Computed values

Crystal; Space group; Case; Functional; Remark; Result
β-Ga2O3; -; S_{O}–Zn_{Ga} complex, in its lowest form at each charge; DD-r²SCAN; not checked against measurements; "P_min (q = +1, E_F at VBM), lowest principal value of the elastic dipole tensor P_ij (P > 0 for expansion) 6.9 eV; elastic dipole tensor, middle principal component, q = +1, E_F at VBM, positive if the defect expands the lattice 18.9 eV; largest elastic dipole eigenvalue at charge +1, Fermi energy at the valence-band maximum (positive if the lattice expands) 22.8 eV"
m-ZrO2; -; Cl_{O}–Nb_{Zr} complex, in its lowest form at each charge; HSE06; "the supercell may bias an open shell's anisotropy; not checked against measurements"; "P_min (q = +1, E_F at VBM), lowest principal value of the elastic dipole tensor P_ij (P > 0 for expansion) -3.6 eV; elastic dipole tensor, middle principal component, q = +1, E_F at VBM, positive if the defect expands the lattice 2.1 eV; largest elastic dipole eigenvalue at charge +1, Fermi energy at the valence-band maximum (positive if the lattice expands) 18.2 eV"
4H-SiC; P63mc; B on C's site next to Sc on Si's site, in its lowest form at each charge; HSE06; not checked against measurements; "lowest eigenvalue of the elastic dipole tensor in charge state 0 (positive for lattice expansion) 11.2 eV; intermediate principal elastic dipole component, charge 0 (sign convention: positive = expansive) 17.6 eV; largest eigenvalue of the defect force-dipole tensor at charge 0 (positive when the defect expands the lattice) 21.5 eV"
wurtzite BeO; P63mc; Li on Be's site next to Li on Be's site, in its lowest form at each charge; DD-r²SCAN; not checked against measurements; "lowest eigenvalue of the elastic dipole tensor in charge state 0 (positive for lattice expansion) 4.6 eV; intermediate principal elastic dipole component, charge 0 (sign convention: positive = expansive) 20.7 eV; largest eigenvalue of the defect force-dipole tensor at charge 0 (positive when the defect expands the lattice) 24.2 eV"
ordered Hf0.5Zr0.5O2; Pc; Ta_{Hf}–O_{i} complex, an ordered alloy, in its lowest form at each charge; r2SCAN; not checked against measurements; "P_min (q = -1, E_F at VBM), lowest principal value of the elastic dipole tensor P_ij (P > 0 for expansion) -4.4 eV; elastic dipole tensor, middle principal component, q = -1, E_F at VBM, positive if the defect expands the lattice -0.8 eV; largest elastic dipole eigenvalue at charge -1, Fermi energy at the valence-band maximum (positive if the lattice expands) 13.8 eV"
wurtzite AlN; P63mc; Si_{Al}–Y_{Al} complex, in its lowest form at each charge; r2SCAN; not checked against measurements; "P_min (q = -1, E_F at VBM), lowest principal value of the elastic dipole tensor P_ij (P > 0 for expansion) 11.8 eV; elastic dipole tensor, middle principal component, q = -1, E_F at VBM, positive if the defect expands the lattice 18.7 eV; largest elastic dipole eigenvalue at charge -1, Fermi energy at the valence-band maximum (positive if the lattice expands) 26.6 eV"
HfSiO4; I41/amd; B on Si's site next to Ti on Hf's site, in its lowest form at each charge; HSE06; "the pair may not be bound; the supercell may bias an open shell's anisotropy; not checked against measurements"; "P_min (q = -2, E_F at VBM), lowest principal value of the elastic dipole tensor P_ij (P > 0 for expansion) -12.1 eV; elastic dipole tensor, middle principal component, q = -2, E_F at VBM, positive if the defect expands the lattice -7.9 eV; largest elastic dipole eigenvalue at charge -2, Fermi energy at the valence-band maximum (positive if the lattice expands) -6.6 eV"
bixbyite Sc2O3; -; F_{O}–V_{Sc} complex, in its lowest form at each charge; DD-r²SCAN; not checked against measurements; "P_min (q = -2, E_F at VBM), lowest principal value of the elastic dipole tensor P_ij (P > 0 for expansion) 5.1 eV; elastic dipole tensor, middle principal component, q = -2, E_F at VBM, positive if the defect expands the lattice 7.3 eV; largest elastic dipole eigenvalue at charge -2, Fermi energy at the valence-band maximum (positive if the lattice expands) 14.1 eV"
cubic C; Fd-3m; Al_{C}–Be_{C} complex, in its lowest form at each charge; HSE06; -; "P_min (q = -1, E_F at VBM), lowest principal value of the elastic dipole tensor P_ij (P > 0 for expansion) 7.3 eV; elastic dipole tensor, middle principal component, q = -1, E_F at VBM, positive if the defect expands the lattice 40.0 eV; largest elastic dipole eigenvalue at charge -1, Fermi energy at the valence-band maximum (positive if the lattice expands) 40.0 eV"
cubic Y2O3; Ia-3; N on O's site next to N on O's site, in its lowest form at each charge; HSE06; "the supercell may bias an open shell's anisotropy; not checked against measurements"; "P_min (q = +3, E_F at VBM), lowest principal value of the elastic dipole tensor P_ij (P > 0 for expansion) 7.1 eV; elastic dipole tensor, middle principal component, q = +3, E_F at VBM, positive if the defect expands the lattice 12.4 eV; largest elastic dipole eigenvalue at charge +3, Fermi energy at the valence-band maximum (positive if the lattice expands) 15.9 eV"
wurtzite GaN; -; Sn_{Ga}–N_{i} complex, in its lowest form at each charge; r2SCAN; "the pair may not be bound; not checked against measurements"; "P_min (q = +2, E_F at VBM), lowest principal value of the elastic dipole tensor P_ij (P > 0 for expansion) 17.1 eV; elastic dipole tensor, middle principal component, q = +2, E_F at VBM, positive if the defect expands the lattice 25.6 eV; largest elastic dipole eigenvalue at charge +2, Fermi energy at the valence-band maximum (positive if the lattice expands) 33.6 eV"
hexagonal GeO2; -; Cl_{O}–V_{O} complex, in the lowest form on its migration path; HSE06; "the pair may not be bound; a rival form or path lies close; depends on the cell's size; not checked against measurements"; "P_min (q = +3, E_F at VBM), lowest principal value of the elastic dipole tensor P_ij (P > 0 for expansion) -10.9 eV; elastic dipole tensor, middle principal component, q = +3, E_F at VBM, positive if the defect expands the lattice 3.1 eV; largest elastic dipole eigenvalue at charge +3, Fermi energy at the valence-band maximum (positive if the lattice expands) 4.6 eV"
zinc-blende GaAs; F-43m; N_{As}–V_{Ga} complex, in its lowest form at each charge; HSE06; -; "P_min (q = -3, E_F at VBM), lowest principal value of the elastic dipole tensor P_ij (P > 0 for expansion) -16.9 eV; elastic dipole tensor, middle principal component, q = -3, E_F at VBM, positive if the defect expands the lattice -16.9 eV; largest elastic dipole eigenvalue at charge -3, Fermi energy at the valence-band maximum (positive if the lattice expands) -8.5 eV"
cubic Ta; Im-3m; Ge_{Ta}–V_{Ta} complex, in the lowest form on its migration path; PBEsol; this method missed its lab check; "minimum principal component of the elastic dipole tensor (positive = expansive) -14.9 eV; intermediate eigenvalue of the elastic dipole tensor (positive for lattice expansion) -14.9 eV; P_1 (elastic dipole principal values ordered P_1 ≥ P_2 ≥ P_3, positive for dilatation of the crystal) -13.9 eV"
low quartz (SiO2); -; Al_{Si}–F_{O} complex, in its lowest form at each charge; DD-r²SCAN; not checked against measurements; "lowest eigenvalue of the elastic dipole tensor in charge state 0 (positive for lattice expansion) 0.5 eV; intermediate principal elastic dipole component, charge 0 (sign convention: positive = expansive) 1.7 eV; largest eigenvalue of the defect force-dipole tensor at charge 0 (positive when the defect expands the lattice) 3.6 eV"
B4 ZnO; -; Cu_{Zn}–Sn_{Zn} complex, in its lowest form at each charge; HSEsol; not checked against measurements; "P_min (q = +1, E_F at VBM), lowest principal value of the elastic dipole tensor P_ij (P > 0 for expansion) 5.4 eV; elastic dipole tensor, middle principal component, q = +1, E_F at VBM, positive if the defect expands the lattice 12.9 eV; largest elastic dipole eigenvalue at charge +1, Fermi energy at the valence-band maximum (positive if the lattice expands) 14.9 eV"